First-principles data

At the RPBE//rev-vdW-DF2 level, the reaction SiH3CH3* → SiH2CH3* + H* on Si-terminated C54-TiSi2(111) precovered with 4.4 CH3CH(CH3)O per nm² (1.36 nm² cell) (remark: the layer has a lower arrangement that the search missed; the saddle has no imaginary mode on a rigid slab; the surface itself rearranges; counts from the reactant's rearranged layer; the top may be too high, as its layer is in a higher form than the reactant's; the search may have missed a lower arrangement of the layer; a reactant or product has no intact minimum) shows a TS energy vs. gas-phase reactant of 2.24 eV.
At the PBEsol on rescaled r²SCAN geometries level, a pair of substitutional Si and Ti atoms on the Cu sublattice of copper (space group Fm-3m) (108-site cell, d<sub>pair</sub> = 3.57 Å, site-to-site distance 3.57 Å, 4 host neighbors in common) (remark: the same calculation in r2SCAN missed its lab check on indium's pairs in Cu and Ag) shows an E<sub>bind</sub> (> 0 attractive, < 0 repulsive) of -0.026 eV.
At the HSE06 at r²SCAN's lattice level, C on O's site next to C on O's site in HfZrO4 (space group Pc) (polar orthorhombic phase, Hf and Zr in alternate (001) planes, charge +4, at a 4-fold site of O, C1 symmetry, local vibrational mode: the highest of 4, shared by the defect's C and C) (remark: its lab check passed, but had no case like this; the structure may be metastable in r2SCAN) shows a ν<sub>harm</sub> of 1529 1/cm.
According to r²SCAN with semicore states, an O atom (bonded to 3 Ga at 1.84 to 1.89 Å) (the 2nd highest in coupling of 4 such) in amorphous Ga<sub>2</sub>O<sub>3</sub> (pristine structure from quench run 5) (remark: such values missed their lab check; a learned potential made the glass) has a C_Q (e²qQ/h) of ¹⁷O of 6.02 MHz.